Simulation summary

orthorhombic MoW2(001) surface (Fmmm), thickness t = 6.7 Å
functional: DFT (PBEsol)
DOS near EF (about ±0.2 eV): 0.914 states/eV per atom

monoclinic NbTaLi2N4 (C2/m)
functional: DFT-LDA
heat of formation: -1.31 eV per atom

trigonal Sn3ZrSe8 (P-3m1), sheet, 2L
functional: PBE+D3(BJ)
IP: 5.97 eV

tetragonal Na2BrCl(110) surface (P4/mmm), thickness t = 5.8 Å
functional: PBE+D3
EA: 2.10 eV

orthorhombic SnS(010) surface (Pnma), thickness t = 8.0 Å
functional: WC
theoretical bandgap energy: 1.07 eV
experiment: bulk SnS (orthorhombic, Pnma): band gap = 1.11 eV (single crystal, 77 K, indirect, optical absorption)

monoclinic GeSiO4(010) surface (Pc), thickness t = 14.1 Å
functional: DFT (PBE)
IP: 8.03 eV

TiMoN (Imma), (110) surface, 7.4 Å film
functional: DFT-LDA
WF: 3.25 eV

alpha-cristobalite SiO2 (P41212), B substituting for Si, 25% B
functional: DFT (PBEsol)
net magnetic moment of the simulation cell (spin only): 1 μ_B
largest atomic spin magnetic moment: 0.159 μ_B

monoclinic Li4NH (C2/c), point defect O_N, 1 out of 4
functional: DFT (r2SCAN)
lattice parameter a: 6.860 Å
b-axis lattice constant: 9.795 Å
c lattice constant: 4.832 Å
average distance from the impurity site to the 8 nearest atoms: 2.054 Å
relative variation of the volume per atom: -0.538 %

tetragonal Ti2HfN3 (I4/mmm)
functional: DFT (PBE)
C33: 512.8 GPa
C44: 138.9 GPa
isotropic Poisson ratio (VRH): 0.235
longitudinal wave speed cL in a polycrystal: 7.627 km/s
transverse sound velocity vt of the polycrystalline aggregate: 4.489 km/s
Debye temperature from elastic constants: 677.5 K

zinc-blende BP (F-43m), (110) surface, 16.1 Å film
functional: vdW-DF-C09
EA: 5.05 eV

trigonal WSi3C4(11-20) surface (P3m1), thickness t = 7.8 Å
functional: WC
DOS near EF (about ±0.2 eV): 0.269 states/eV per atom

trigonal GaIn5P3As3 (P3m1), point defect Ge_In (site 4 of 5), 1 out of 20
functional: DFT-LDA
theoretical energy gap between occupied and unoccupied states: 0.000 eV

hexagonal Zn3Ag(11-20) surface (P-6m2), thickness t = 5.7 Å
functional: DFT (PBE)
WF: 4.26 eV

rhombohedral AlBAs2(11-20) surface (R3m), thickness t = 3.7 Å
functional: revPBE+D3(BJ)
IP: 5.42 eV

fluorite CdF2(111) surface (Fm-3m), thickness t = 6.2 Å
functional: rVV10
IP: 8.36 eV
experiment: CdF2 (Fm-3m): ionisation energy = 11.7 eV (photoemission threshold, UPS)